Simulation summary

| compound | space group | measured | theory | result |
|---|---|---|---|---|
| Zr2CuGe4 (zirconium copper germanide) | Cmcm | - | phonons alone in r2SCAN, at 300 K | 300 K mean free path of conduction electrons 8.8 nm |
| Ti5C3As2 | R-3m | - | phonons alone in r2SCAN, at 300 K | 300 K mean free path of conduction electrons 3.2 nm; intrinsic (phonon-limited) resistivity ρ at room temperature 50.62 μΩ cm |
| Sc2BiO (scandium bismuth oxide) | P4/nmm | - | phonons alone in r2SCAN, at 300 K | 300 K mean free path of conduction electrons 4.9 nm |
| Ba-Rh-Sn compound Ba2Rh2Sn | Immm | - | phonons alone in PBEsol, at 300 K | 300 K mean free path of conduction electrons 1.9 nm |
| Zr2WSi2 | P4/mbm | - | the Boltzmann equation for a metal (on r2SCAN's electron-phonon coupling, with PBEsol's spin-orbit correction) | 300 K mean free path of conduction electrons 8.0 nm; intrinsic (phonon-limited) resistivity ρ at room temperature 57.73 μΩ cm; 300 K resistivity of 8-nm-wide square nanowires from r2SCAN, corrected for spin-orbit interaction where applicable 109.4 μΩ cm; electron Drude lifetime τD at room temperature from r2SCAN, with spin–orbit correction if any 19.9 fs; resistivity anisotropy ρ_max/ρ_min (r2SCAN, with any spin-orbit correction) 1.22; electrical resistivity due to phonon scattering at room temperature in the direction of highest conductivity (r²SCAN plus any spin-orbit coupling correction) 54.27 μΩ cm |
| ordered Hf0.25Zr0.75N | Pm-3m | - | phonons alone in PBEsol, at 300 K | 300 K mean free path of conduction electrons 6.3 nm |
| Hf3O (hafnium oxide) | R-3c | - | the Boltzmann equation for a metal (on r2SCAN's electron-phonon coupling, with PBEsol's spin-orbit correction) | 300 K mean free path of conduction electrons 7.5 nm; intrinsic (phonon-limited) resistivity ρ at room temperature 53.76 μΩ cm; 300 K resistivity of 8-nm-wide square nanowires from r2SCAN, corrected for spin-orbit interaction where applicable 52.3 μΩ cm; electron Drude lifetime τD at room temperature from r2SCAN, with spin–orbit correction if any 21.5 fs; resistivity anisotropy ρ_max/ρ_min (r2SCAN, with any spin-orbit correction) 2.41; electrical resistivity due to phonon scattering at room temperature in the direction of highest conductivity (r²SCAN plus any spin-orbit coupling correction) 32.81 μΩ cm |
| Ba-Bi compound Ba2Bi3 | Immm | - | phonons alone in PBEsol, at 300 K | 300 K mean free path of conduction electrons 3.8 nm |
| Ti3N2 | R-3c | - | phonons alone in r2SCAN, at 300 K | 300 K mean free path of conduction electrons 4.9 nm; intrinsic (phonon-limited) resistivity ρ at room temperature 44.70 μΩ cm |
| Ti2InC MAX phase | - | - | phonons alone in PBEsol, at 300 K | 300 K mean free path of conduction electrons 18.8 nm |
| ε-TiO | - | - | phonons alone in PBEsol, at 300 K | 300 K mean free path of conduction electrons 21.4 nm |
| purple plague (AuAl2) | Fm-3m | resistivity = 8 μΩ cm | the Boltzmann equation for a metal (on r2SCAN's electron-phonon coupling, with PBEsol's spin-orbit correction) | 300 K mean free path of conduction electrons 16.8 nm; intrinsic (phonon-limited) resistivity ρ at room temperature 7.16 μΩ cm; 300 K resistivity of 8-nm-wide square nanowires from r2SCAN, corrected for spin-orbit interaction where applicable 17.5 μΩ cm; electron Drude lifetime τD at room temperature from r2SCAN, with spin–orbit correction if any 13.8 fs; resistivity anisotropy ρ_max/ρ_min (r2SCAN, with any spin-orbit correction) 1.00; electrical resistivity due to phonon scattering at room temperature in the direction of highest conductivity (r²SCAN plus any spin-orbit coupling correction) 7.16 μΩ cm |
| Ta3B2 (tantalum boride) | P4/mbm | - | the Boltzmann equation for a metal (on r2SCAN's electron-phonon coupling, with PBEsol's spin-orbit correction) | 300 K mean free path of conduction electrons 16.9 nm; intrinsic (phonon-limited) resistivity ρ at room temperature 9.81 μΩ cm; 300 K resistivity of 8-nm-wide square nanowires from r2SCAN, corrected for spin-orbit interaction where applicable 20.5 μΩ cm; electron Drude lifetime τD at room temperature from r2SCAN, with spin–orbit correction if any 23.8 fs; resistivity anisotropy ρ_max/ρ_min (r2SCAN, with any spin-orbit correction) 1.77; electrical resistivity due to phonon scattering at room temperature in the direction of highest conductivity (r²SCAN plus any spin-orbit coupling correction) 6.98 μΩ cm |
| TaSe (tantalum selenide) | R-3m | - | phonons alone in PBEsol, at 300 K | 300 K mean free path of conduction electrons 5.0 nm |
| Ru2B3 (ruthenium boride) | P63/mmc | - | phonons alone in PBEsol, at 300 K | 300 K mean free path of conduction electrons 30.2 nm |
| Ti3Ru4Si (titanium ruthenium silicide) | P4/mmm | - | phonons alone in PBEsol, at 300 K | 300 K mean free path of conduction electrons 33.9 nm |